Computed values

Compound & Case & Theory & Mean bond length from As to the ligand's phenolic O [Å] & Average As–O distance to the hydroxo ligands [angstrom] & Number of hydrogen bonds donated to outer-sphere water molecules & Number of solute–outer water hydrogen bonds with the solute as acceptor \\
\hline
[As(C$_6$H$_4$O$_2$)(OH)$_4$]⁻(aq) & octahedral, singlet, ligand bound by 2 phenolic O; ligand, in any protonation state: catecholate & B3LYP-D4/C-PCM with 12 explicit outer waters & 1.916 & 1.826 & 4 & 7 \\